Calculated properties

Within RPBE//r²SCAN+rVV10, the removal of one surface atom as TiBr4(g) on Br adsorbed on clean TiN(100), coverage 8.4 nm⁻² (surface unit cell of 0.71 nm²) (remark: not checked against measurements; an upper bound) is found to have a minimum removal energy over the sites sampled, any ligands coming from the surface of -0.13 eV.

gaseous SrO (name: strontium monoxide) was studied in PBE0-D3(BJ)//ωB97X-D3(BJ) (remark: not checked against measurements), where its vertical ionization energy equals 6.44 eV, its adiabatic ionization energy equals 6.38 eV, its vertical first electron affinity equals 0.72 eV, its EA_ad equals 0.74 eV and its VDE of the anion equals 0.80 eV.

The band of the bend of OH bonded to Ru and Si (one mode per cell) at the reacting site after the step O-H* + RuCp2 → O-Ru(C5H5)* + CpH on α-cristobalite SiO2(101) with 4.9 single silanols per nm² (1.6 nm² cell) was studied in r²SCAN+rVV10 (remark: not checked against measurements; the product may have lower forms), where its infrared intensity per cell for polarization perpendicular to the surface equals 5.9 km/mol.

Within rev-vdW-DF2, the reaction MoCl2* → MoCl* + Cl* on Mo(110) precovered with 6.2 I per nm² (1.12 nm² cell) (remark: this method puts whole depositions too far uphill) is found to have a ΔEr (each adsorbed species calculated separately) of -0.47 eV.

Within transition-state theory on HSE06-D3(BJ)//r²SCAN+rVV10, the reaction Ru(tmm)(CO)3 → Ru(tmm)(CO)2* + CO (Ru(tmm)(CO)3 = tricarbonyl(trimethylenemethane)ruthenium) at a full inhibitor layer of hexafluoroacetylacetone (enol) (bound by Hhfac + NH2* → C5HO2F6* + NH3; 1.7 per nm²), less one molecule per cell, on amorphous Si3N4 with 4.3 NH2 and 4.3 NH per nm² (1.16 nm² cell, gas at 10 Pa) (remark: not checked against measurements; its edge-sharing tetrahedra may be unusually reactive; one patch of a glass that a learned potential made; the slab has a lower form; with estimated vibrations) is found to have an Arrhenius desorption energy E_des of the gaseous product, T = 250 °C of 0.15 eV and a log10 of the desorption rate constant of the gaseous product in s⁻¹ at 250 °C of 12.8.

An In atom (neighbours O at 2.06, 2.14, 2.24, 2.27, 2.34 and 2.46 Å; nearest metal Ga at 2.97 Å; 6.35 Å from the defect) at an O vacancy holding one H (charge 0; as H on metal; the missing O was bonded to 2 Ga and 1 Zn; nearest metals Ga at 1.7 Å, Zn at 2.0 Å, Ga at 2.8 Å, Ga at 3.3 Å and Ga at 3.3 Å) in amorphous In-Ga-Zn-O (In:Ga:Zn = 1:3:2) was studied in LAK on r²SCAN geometries (remark: a learned potential made the glass; it may ionize in a larger cell; this form is never the stable one in HSE06), where its s-like net spin within the atom's PAW radius equals 0.002 electrons, its spin-up minus spin-down p occupancy of the atom's PAW sphere equals 0.000 electrons and its d spin density integrated over the atom's PAW sphere equals 0.000 electrons.

Within HSE06 on r²SCAN+rVV10 geometries, polar orthorhombic Hf0.5Zr0.5O2 (space group 29) with a cation-site Ce fraction of 6.25% (biaxially strained (+1%) (001) film, single Hf15Zr15Ce2O64 SQS, coherent polarization reversal by exchange of the polar and nonpolar spacer layers) is found to have a calculated band gap Eg (at the transition state) of 4.2 eV.

Within DFT-r2SCAN, an O atom (bonded to 2 In and 1 Ga; to 2 In and 2 Ga without the defect; 2.66 Å from the defect) at an O vacancy holding two H (charge +2; as one H on metal and a hydroxyl; the missing O was bonded to 1 In, 1 Ga and 1 Zn; nearest metals Ga at 1.8 Å, In at 2.1 Å, Zn at 2.6 Å, Ga at 3.1 Å and Zn at 3.8 Å) in low-density amorphous InGaZnO4 (4.75 g/cm³) (remark: such values missed their lab check; a learned potential made the glass) is found to have a ¹⁷O QCC (C_Q) of 4.96 MHz and an EFG tensor asymmetry of 0.56.

An O atom (in CO; bonded to C) of reacted CoCp(CO)2 (split into C5H5Co (on Si and Ti), CO (on Ti) and CO (on Si and Ti)) on pristine (001) facet of C54-type TiSi2 (at a coverage of 0.64/nm²) was studied in PBEsol ΔSCF on r²SCAN+rVV10 geometries (remark: its lab check passed, but had no case like this; the thin slab distorts; the surface is metastable, as it has a lower form; other products may be lower), where its binding energy Eb of the oxygen 1s level with respect to the Fermi energy after calibration to one experimental line equals 532.23 eV.

the reaction Al(N(CH3)2)I* → Al(N(CH3)2)* + I* on Al-terminated θ-CuAl2(001) was studied in rev-vdW-DF2 (remark: this method missed its lab check; the surface itself rearranges), where its energy barrier for the surface reaction from the adsorbed initial state equals 0.57 eV.

Within RPBE//r²SCAN+rVV10, the reaction HBpin → C6H12BO2* + H* (by C-H scission; HBpin = pinacolborane) on bare Cu(111) surface (0.88 nm² surface unit cell) (remark: not checked against measurements) is found to have an adsorbed-product state energy with respect to the isolated reactants of 1.90 eV.

The reaction HfCp2Me2 → Hf(C5H5)2Me* + Me* (HfCp2Me2 = bis(cyclopentadienyl)dimethylhafnium) at a full inhibitor layer of aniline (bound by aniline → C6H6N* + ½ H2; 2.0 per nm²), less one molecule per cell, on bare W(110) surface (supercell area 1.48 nm², p_gas = 10 Pa) was studied in transition-state theory on r²SCAN+rVV10 (remark: not checked against measurements; with estimated vibrations), where its base-10 logarithm of the per-site forward rate in s⁻¹ at 250 °C, assuming no reverse reaction equals 4.1.

An Al-vacancy complex (Al_Si–V_Si) in diamond cubic Si in Fd-3m, no. 227 (charge -1, spin 1, about D3d symmetry, nucleus: Si with 4 Si at 2.34 to 2.36 Å, 2.35 Å from the atom with the most spin, mean of 12 alike) was studied in DD-PBE0 on HSE06 geometries (remark: the ground state is unsure; the isotropic part lacks core polarization), where its ²⁹Si Fermi contact term equals -1.77 MHz and its anisotropic ²⁹Si hyperfine constant b (A∥ = a + 2b) equals -1.28 MHz.

Within BEEF-vdW on rev-vdW-DF2 geometries, an ordered monolayer of the carboxylic acid C13H26O2 (R-COOH → RCOO* + H*, R = dodecyl, H* on a surface anion) on bare m-HfO2(001) surface (2.53 molecules/nm², 2 per cell) (remark: not checked against measurements; includes a rearrangement of the surface) is found to have a ΔE_rxn per molecule (vs uncoated surface + gas, negative if favourable) of -2.84 eV.

An N atom (bonded to 2 H, and to 2 Ru of the surface) of intact adsorbed NH2 on Ru(0001)-(2×2) with 0.25 ML of O in hcp sites (at a coverage of 0.99/nm²) was studied in r²SCAN ΔSCF on r²SCAN+rVV10 geometries (remark: not checked against measurements), where its ΔEB(N 1s) relative to N bound to 3 H in NH3(g), with the adsorbate-free work function φ added to the Fermi-referenced EB equals -2.42 eV, its initial-state N 1s binding energy shift (vs. N bound to 3 H in gaseous NH3, work function of the adsorbate-free surface added) equals 2.28 eV and its core-hole screening part of ΔEB(N 1s) relative to N coordinated by 3 H in NH3(g), with the adsorbate-free work function Φ added equals -4.70 eV.

Within ωB97M-V//ωB97X-D3(BJ), the gas-phase electron-impact dissociative ionization WCl4(NH2) + e⁻ → Cl⁺ + WCl3(NH2) + 2e⁻ (remark: not checked against measurements) is found to have a thermodynamic threshold (T = 0 K) of 16.23 eV.